| Formula | Functional | Shortest interatomic distance across the interface [Å] | Interfacial dipole energy [eV] |
|---|---|---|---|
| Ag(111) (Fm-3m) grown on Na2Te(111) (Fm-3m) | r2SCAN+rVV10 | 2.95 | 1.97 |